Computed values

DFT-r2SCAN predicts that Fe6NiGe (C2/m) has a cell volume per atom of 11.9 Å³/atom.
DFT-r2SCAN predicts that Li4RhF7 (F-43m) has a cell volume per atom of 12.0 Å³/atom.
DFT-r2SCAN predicts that Ti6SnSb (Pm-3) has a cell volume per atom of 18.1 Å³/atom.
DFT-r2SCAN predicts that Cs2SrP4O12 (I-4) has a cell volume per atom of 17.0 Å³/atom.